## O vacancy with added NH near the interface of amorphous Al2O3 on bixbyite In2O3(001), 0.1 Å into the amorphous Al2O3 from interface 1
DFT (r2SCAN) results
remark: one site in one model; the same calculation in HSE06 missed its lab check
(+1/0) charge-transition level measured from the valence-band top of bixbyite In2O3: 0.62 eV